Calculated properties

KLi2CuO2 [I4mm] by DFT-PBEsol (remark: doubtful) → hole mass (harmonic mean over directions) 2.286 m_e
orthorhombic Zr₃SiO₈ [Pmmm, #47], same cell size and shape as Zr₃TiO₈ by DFT (r2SCAN) → hole mass (harmonic mean over directions) 0.987 m_e
tetragonal ordered LiCl₀.₈Br₀.₂ [I4/mmm, #139], at p = 4 GPa by DFT-PBEsol → hole mass (harmonic mean over directions) 0.856 m_e
HfSnO4 [I41/a], at 12 GPa by optB86b-vdW → hole mass (harmonic mean over directions) 1.883 m_e
GeSi4 [R3m], -1.5% biaxial strain in the (0001) plane by GFN1-xTB (tight binding) → hole mass (harmonic mean over directions) 0.279 m_e, energy relative to the unstrained cell 5.656 meV/atom, mean in-plane stress, positive in tension -2.762 GPa
cubic VTaK₂O₆ [Fm-3m, #225] by DFT-PBE (remark: doubtful) → hole mass (harmonic mean over directions) 1.465 m_e
monoclinic AgRb₂PO₄ [P2₁/m, #11] by DFT-PBEsol (remark: doubtful) → hole mass (harmonic mean over directions) 2.144 m_e
rhombohedral IGZO [R3m, #160], uniaxial strain ∥ [11-20]: -0.5% by PBE+D3(BJ) → hole mass (harmonic mean over directions) 0.975 m_e, energy relative to the unstrained cell 0.136 meV/atom, uniaxial stress, positive in tension -0.736 GPa
Sn2HfZrO6 [P4/mmm] by vdW-DF-cx (remark: doubtful) → hole mass (harmonic mean over directions) 0.383 m_e
monoclinic lithium tellurite [Cc, #9], (100)-plane biaxial strain: +1%, cell clamped out of plane by DFT (LDA) (remark: doubtful) → hole mass (harmonic mean over directions) 2.294 m_e
Li2ZrMoO6 [R3] by DFT-PBE → hole mass (harmonic mean over directions) 2.145 m_e
LiInNCl [R3m] by LAK (remark: doubtful) → hole mass (harmonic mean over directions) 0.489 m_e
orthorhombic CdPb₂As₂ [Cmc2₁, #36], +1.5% shear deformation between [100] and [001] by DFT-PBE → hole mass (harmonic mean over directions) 0.196 m_e, energy relative to the unstrained cell 0.195 meV/atom, shear stress 0.178 GPa
β-Zr₂N₂S, uniaxial strain ∥ [1-100]: +3% by DFT (r2SCAN) → hole mass (harmonic mean over directions) 0.495 m_e, energy relative to the unstrained cell 7.608 meV/atom, uniaxial stress, positive in tension 5.593 GPa
Ag2PbP2O7 [P-1], -1% uniaxial strain along [100] by DFT-PBEsol (remark: doubtful) → hole mass (harmonic mean over directions) 7.001 m_e
rhombohedral ordered Mg₀.₅Zn₀.₅O [R3m, #160], (10-10) biaxial strain, ε = -1.5% by DFT (r2SCAN) (remark: doubtful) → hole mass (harmonic mean over directions) 0.832 m_e